## Cu1 F4 Na2 [P21/c, monoclinic]
r2SCAN+rVV10 results
mass per unit volume: 3.74 g cm⁻³
energy relative to competing phases: -16 meV/atom
E_coh: 3.96 eV atom⁻¹

## RuPSe [P21/c]
DFT (PBEsol) results
mass per unit volume: 7.28 g cm⁻³
experimental value: density 7.14 g/cm³ (arsenopyrite type, 298 K, X-ray density)

## Ag1 Br1 Cr2 Se3 [R-3m, rhombohedral]
DFT (PBE) results
mass per unit volume: 5.47 g cm⁻³
energy relative to competing phases: 59 meV/atom
E_coh: 3.30 eV atom⁻¹
density of states at the Fermi level: 0.06 per eV per atom

## KCuS [Pnma]
r2SCAN meta-GGA results
mass per unit volume: 2.54 g cm⁻³
energy relative to competing phases: -7 meV/atom
E_coh: 3.43 eV atom⁻¹

## B1 Fe4 Lu1 [P6/mmm, hexagonal]
r2SCAN meta-GGA results
mass per unit volume: 8.89 g cm⁻³
energy relative to competing phases: 34 meV/atom
E_coh: 5.05 eV atom⁻¹
density of states at the Fermi level: 0.36 per eV per atom

## tungsten tetrachloride [Ccc2, orthorhombic]
r2SCAN+U+rVV10 results
mass per unit volume: 4.28 g cm⁻³
experimental value: WCl4 (C2/m): density 4.624 g/cm³ (298 K)

## Cs4 P4 Pb3 S15 [P1, triclinic]
r2SCAN meta-GGA results
mass per unit volume: 3.68 g cm⁻³
E_coh: 3.49 eV atom⁻¹

## RbSm5Te8 [C2/m]
DFT (PBE) results
mass per unit volume: 5.58 g cm⁻³

## silver nickelate [C2/m, monoclinic]
r2SCAN+U results
mass per unit volume: 7.19 g cm⁻³
energy relative to competing phases: -30 meV/atom
density of states at the Fermi level: 0.24 per eV per atom

## layered perovskite potassium tetrafluoronickelate(II)
DFT (PBE) results
mass per unit volume: 3.23 g cm⁻³
energy relative to competing phases: -7 meV/atom
E_coh: 3.96 eV atom⁻¹

## Ag1 Br3 Cs1 [I4/mmm, tetragonal]
r2SCAN meta-GGA results
mass per unit volume: 4.92 g cm⁻³
energy relative to competing phases: -31 meV/atom
E_coh: 2.61 eV atom⁻¹
density of states at the Fermi level: 0.18 per eV per atom

## O8 S2 Tl1 V1 [C2/m, monoclinic]
r2SCAN+U results
mass per unit volume: 4.25 g cm⁻³
energy relative to competing phases: 7 meV/atom

## F8 Lu2 O2 Sr3 [C2/m, monoclinic]
r2SCAN meta-GGA results
mass per unit volume: 6.07 g cm⁻³
energy relative to competing phases: 76 meV/atom
E_coh: 5.91 eV atom⁻¹

## Cs1 Nd1 Se3 Zn1 [Cmcm, orthorhombic]
DFT (PBE) results
mass per unit volume: 4.87 g cm⁻³

## potassium nitrite [Cm, monoclinic]
r2SCAN meta-GGA results
mass per unit volume: 1.95 g cm⁻³
energy relative to competing phases: 16 meV/atom
E_coh: 3.81 eV atom⁻¹
experimental value: density 1.915 g/cm³ (monoclinic)

## F6 Nb1 Tl1 [R-3m, rhombohedral]
r2SCAN meta-GGA results
mass per unit volume: 5.06 g cm⁻³
energy relative to competing phases: -40 meV/atom
E_coh: 4.82 eV atom⁻¹